Computed values

Compound	Symmetry	Theory	Result
tetragonal MnCoGe	P4/nmm	r²SCAN	mass per unit volume 7.57 g/cm³; atomisation energy per atom 3.97 eV/atom; DOS(EF) 0.555 per eV per atom
CuRhTeSe3	P21	r²SCAN	magnetic moment per atom 0.00 μB/atom
trigonal Ba3In2UO9	P-3m1	TASK	calculated TASK lowest direct band gap minus fundamental band gap 0.03 eV
hexagonal NaSrSb	P-62m	r²SCAN	V/N 31.9 Å³/atom
Pt2Xe3F14	P1	r2SCAN+D4	mass per unit volume 4.98 g/cm³; energy above the convex hull of competing phases 18 meV per atom
Sr7Co2O11	I4/mmm	r²SCAN	mass per unit volume 5.33 g/cm³; energy above the convex hull of competing phases 41 meV per atom; atomisation energy per atom 5.13 eV/atom; DOS(EF) 0.32 per eV per atom
tetragonal Sr2PtH4	I4/mmm	HSE	calculated band gap 1.37 eV
tetragonal Li3PS4	I-42m	r2SCANh	E_form -1.09 eV/atom
cubic Nb3Sb2Te5	I-43m	r²SCAN	magnetic moment per atom 0.00 μB/atom
SrAc2S4	Cc	r²SCAN	magnetic moment per atom 0.00 μB/atom
monoclinic Ni2FeO3F	C2/m	r2SCAN+U+rVV10	V/N 10.3 Å³/atom
tetragonal LuTaO4	I4_1/a	HSE06+D3	magnetic moment per atom 0.00 μB/atom
AcCrReO6	F-43m	r²SCAN	V/N 12.8 Å³/atom
monoclinic Na2MnSiO4	Pc	r2SCAN+U	magnetic moment per atom 0.00 μB/atom
cubic Zr2C	Fd-3m	rev-vdW-DF2	E_form -0.70 eV/atom
monoclinic Ra3Fe4CrO12	C2	r2SCAN+U	V/N 17.2 Å³/atom
rhombohedral V2FeB7	R-3m	GGA-PBE	magnetic moment per atom 0.00 μB/atom
monoclinic Zr2FeP2	C2/m	r²SCAN	mass per unit volume 6.17 g/cm³; atomisation energy per atom 5.73 eV/atom; DOS(EF) 0.202 per eV per atom
Cs3VCl2F4	P4/mmm	r2SCAN+U	magnetic moment per atom 0.00 μB/atom
trigonal ZnSi4P4Br2	P-3m1	r2SCAN+rVV10	E_form -0.37 eV/atom
rhombohedral CsMg4P3	R-3m	HSEsol	calculated direct band gap 2.07 eV; mass per unit volume 2.75 g/cm³; energy above the convex hull of competing phases 31 meV per atom
orthorhombic Ag2BaGeTe4	I222	r2SCAN+rVV10	bulk modulus 30 GPa
Fe8B12O29	P-43m	r2SCAN+U	maximum atomic magnetic moment μ_max 3.90 μB; Js 0.00 T; E(lowest non-FM order) − E(FM) -21.6 meV per magnetic atom
KRh4O8	I4/m	GGA-PBE	E_form -0.94 eV/atom